Calculated properties

Formula  Space group  System  Theory  Remark  Result
clean anatase TiO₂(101) surface  -  Cl atom (bonded to Al, and to Ti of the surface) of intact adsorbed AlMe2Cl, coverage 0.86 per nm²  HSE06 ΔSCF on r2SCAN+rVV10 geometries  not checked against measurements  Cl 2p3/2 BE shift from gas-phase Al(CH3)2Cl Cl bonded to Al -1.29 eV
surface reaction SiH₂Cl₂_ad → SiHCl₂_ad + H_ad on Si-terminated WSi₂(112) (tetragonal phase) in the presence of 18.5 coadsorbed W per nm²  -  1.24 nm² cell  optB88-vdW//rev-vdW-DF2  the same calculation in rev-vdW-DF2 missed its lab check on clean surfaces' barriers; the layer is metastable; only an estimate, as no saddle converged; a reactant or product has no intact minimum; it binds differently on the clean surface; further bonds break past the saddle  transition-state energy relative to that on the clean surface, both referenced to the gas phase -3.52 eV
H-terminated Si₀.₅Ge₀.₅(100)-(2×1) with one H per dimer atom  -  etch step (*Ge)(*Si)(*SiH)GeF + HF(g) + H2O(g) → (*Ge)(*SiH)GeF2 + *SiH + H2O(g) (HF breaking the Ge-Si back bond, with H2O as the proton's relay), at the Ge that starts bonded to F at 1.77, Si at 2.40, Si at 2.47 and Ge at 2.44 Å, whose 2.40 Å bond breaks, 1.22 nm² cell  transition-state theory on RPBE//r2SCAN+rVV10  r2SCAN+rVV10 missed its lab check on barriers; one random arrangement of the alloy  log₁₀ of the surface reaction rate constant k (s⁻¹) from the adsorbed state at 25 °C -20.7; log₁₀ of the surface reaction rate constant k (s⁻¹) from the adsorbed state at 250 °C -6.9; log₁₀ of the surface reaction rate constant k (s⁻¹) from the adsorbed state at 600 °C 0.4
fluorine outdiffusion at the copper (110) surface  -  1.8 F atoms/nm², from its most stable site 2.15 to 4.3 Å deep to that on the surface  r2SCAN+rVV10 on rescaled rev-vdW-DF2 geometries  not checked against measurements; a whole plane shifted sideways, so it may depend on the slab's size; metastable, as a structure with a displaced host atom lies lower; the saddle leads to a state with a displaced host atom; not the effective barrier, as the route passes a lower minimum that would trap the atom  saddle-point energy relative to the initial site, ZPE not included 0.05 eV
ZrO₂:Ga,V (9.38 and 9.38 cat%, respectively) in the monoclinic P21/c phase  -  stress-free, one quasi-random Zr26Ga3V3O64 cell  HSE06 on r2SCAN+rVV10 geometries  not checked against measurements  computed band-gap energy (counting any defect levels) 3.56 eV
TiB₂  P6/mmm  interstitial F (Fᵢ) diffusion, in the fastest direction, within the (001) plane  r2SCAN+rVV10 + harmonic transition-state theory on rescaled r2SCAN geometries and vibrations  not checked against measurements; most of the impurity would be trapped at vacancies, so a measured diffusivity would be lower  log₁₀ D (D in m²/s) at 100 °C -22.8; log₁₀ D (D in m²/s) at 400 °C -15.5; log₁₀ D (D in m²/s) at 800 °C -12.1; apparent activation energy of the diffusion coefficient at 400 °C 1.22 eV; log₁₀[D₀/(m² s⁻¹)] at 400 °C -6.3
cubic GaAs  -  Mg_Ga–O_As center, charge 0, Cs symmetry  r²SCAN  -  mean O–Ga distance over 2 neighbors of the defect O atom in a 64-site cell with one k-point 1.968 Å; Mg-O bond distance at the defect in the 64-site cell with one k-point 2.009 Å; total magnetic moment (spin contribution) 0 Bohr magnetons
MgO  Fm3̄m  B_Mg–Ti_Mg center, charge +1, spin 1, about C1 symmetry, nucleus: Ti with 6 O at 2.08 to 2.25 Å, part of the defect and with the most spin  DD-PBE0 on HSE06 geometries  not checked against measurements  ⁴⁷Ti QCC -22.6 MHz
the reaction CH3N(CH3)CH2CHNCH3* → CH3N(CH3)CH2CHNCH2* + H* on Al-terminated NiAl(100)  -  -  rev-vdW-DF2  -  breaking C-H bond distance at the TS 1.75 Å; abs(ν_imag) at the TS, rigid slab 419 cm^-1; net Bader charge of the adsorbate at the transition state -1.77 e; zero-point energy correction to the forward activation energy -0.15 eV
monoclinic HfO2  P21/c  Nb on Hf's site, charge 0, spin 1/2, about C1 symmetry, nucleus: O with 1 Nb at 2.00 Å and 2 Hf at 2.07 to 2.13 Å, 2.0 Å from the atom with the most spin  PBEsol on HSE06 geometries  -  ¹⁷O isotropic hyperfine coupling constant 4.32 MHz; axial component of the ¹⁷O hyperfine tensor, (A∥ − A_iso)/2 -3.37 MHz; spin-up minus spin-down electron count in the atom's Voronoi cell 0.028 electrons
α-cristobalite SiO2(101) with 4.9 single silanols per nm²  -  reaction O-SiMe(NMe2)2* + H2O → O-SiMe(NMe2)(OH)* + HNMe2 (co-reactant's ligand exchange; following O-H* + SiMe(NMe2)3 → O-SiMe(NMe2)2* + HNMe2; the grafted Si is bonded to one O of the surface), 1.63 nm² cell  HSE06-D3(BJ)//r2SCAN+rVV10 with a CCSD(T) cluster correction  not checked against measurements; includes a rearrangement after desorption; the by-product is still bonded  desorption energy of the gas-phase product -0.37 eV
amorphous In-Ga-Zn-O (In:Ga:Zn = 4:1:1)  -  O atom (bonded to 1 In, 1 Ga and 1 Zn; 2.60 Å from the defect) at interstitial H (charge -1; as H on metal; nearest metals In at 1.8 Å, Zn at 2.0 Å, In at 2.6 Å, Ga at 3.0 Å and Ga at 3.2 Å)  HSE06 on r2SCAN geometries  such values missed their lab check; a learned potential made the glass; usually not the lowest form at this charge  ¹⁷O quadrupolar coupling constant C_Q 6.13 MHz
Ni  Fm-3m  Sb on Ni's site  RPBE  -  local magnetic moment on the solute atom 0.0 Bohr magnetons; total magnetization change on defect formation -2.9 Bohr magnetons
SiC  F4̄3m  Ti substituting for Si at the Si core of a 90° Shockley partial, Burgers vector 1/6⟨112⟩, line along ⟨110⟩, glide plane (111), core structure: glide set, with the double-period reconstruction, one defect per 12.3 Å of line  r²SCAN  -  nearest-neighbour distance of Ti in the bulk, charge state 0 2.00 Å; Löwdin charge of Ti in the bulk, charge state 0 1.16 e; relaxation volume in the bulk, charge state 0 5.3 Å3
Rh(C₂H₄) adsorbate on the RhAl(110) slab with mixed Al–Rh termination and a pre-existing adlayer of 4.0 Al(CH₃) units per nm²  -  1.01 nm² cell  optB88-vdW//rev-vdW-DF2  the same calculation in rev-vdW-DF2 missed its lab check on clean surfaces  formation energy (reference species: Rh(s), CH₄(g), H₂(g)) 0.64 eV; change in adsorbate binding energy from the clean surface (positive = weakened, negative = strengthened) -1.25 eV
perovskite KTaO₃:Nb (6 Nb_Ta per 8 f.u.)  -  one quasi-random cell, stress-free, space group Cm  r2SCAN+rVV10  not checked against measurements; one mode may be slightly unstable  O contribution to the valence band maximum 1; Nb weight at the conduction band minimum (CBM) 0.70; Ta weight at the conduction band minimum (CBM) 0.17; O weight at the conduction band minimum (CBM) 0.11